We ran transition-state theory on ωB97M-V//r2SCAN+rVV10 on trichloro(cyclopentadienyl)hafnium adsorbed on a full inhibitor layer of acetylacetone (enol) (bound by Hacac + OH* → C5H7O2* + H2O; 3.3 per nm²), less one molecule per cell, on amorphous HfO2 with 6.7 OH per nm² (1.19 nm² cell, gas at 10 Pa) (remark: not checked against measurements; one patch of a glass that a learned potential made; with estimated vibrations) and found that its log10 of the equilibrium fractional coverage by the intact molecule, ignoring reactions (250 °C) is -9.1. We ran transition-state theory on r2SCAN+rVV10 on tetrakis(dimethylamido)zirconium adsorbed on a full inhibitor layer of butanethiol (bound by BuSH → C4H9S* + ½ H2; 6.1 per nm²) on bare W(110) surface (1.48 nm² cell, gas at 10 Pa) (remark: not checked against measurements; with estimated vibrations) and found that its log10 of the equilibrium fractional coverage by the intact molecule, ignoring reactions (250 °C) is -11.3. We ran transition-state theory on r2SCAN+rVV10 on H2O adsorbed on a full inhibitor layer of CF3COOH (bound by CF3COOH + OH* → C2O2F3* + H2O; 3.4 per nm²) on amorphous SiO2 with 4.1 OH per nm² (1.45 nm² cell, gas at 10 Pa) (remark: this method missed its lab check on layers' densities and losses; one patch of a glass that a learned potential made; the slab has a lower form) and found that its log10 of the equilibrium fractional coverage by the intact molecule, ignoring reactions (250 °C) is -6.3. When bis(ethylcyclopentadienyl)ruthenium adsorbed on a full inhibitor layer of benzaldehyde (bound by benzaldehyde → benzaldehyde*; 2.2 per nm²), less one molecule per cell, on TiN(100) (clean surface) (1.78 nm² cell, gas at 10 Pa) is calculated with transition-state theory on rev-vdW-DF2//r2SCAN+rVV10 (remark: not checked against measurements; with estimated vibrations), the log10 of the equilibrium fractional coverage by the intact molecule, ignoring reactions (250 °C) is -2.1. We ran transition-state theory on rev-vdW-DF2//r2SCAN+rVV10 on H2O adsorbed on a full inhibitor layer of 1-hexyne (bound by BuCCH → C6H9* + ½ H2; 6.3 per nm²) on bare Ru(0001) (1.57 nm² cell, gas at 10 Pa) (remark: r2SCAN+rVV10 missed its lab check on layers' densities and losses) and found that its log10 of the equilibrium fractional coverage by the intact molecule, ignoring reactions (250 °C) is -8.3. We ran transition-state theory on rev-vdW-DF2//r2SCAN+rVV10 on triisobutylaluminium adsorbed on a full inhibitor layer of aniline (bound by aniline → C6H6N* + ½ H2; 5.4 per nm²), less one molecule per cell, on bare Cu(111) surface (1.48 nm² cell, gas at 10 Pa) (remark: not checked against measurements; with estimated vibrations) and found that its log10 of the equilibrium fractional coverage by the intact molecule, ignoring reactions (250 °C) is -10.3.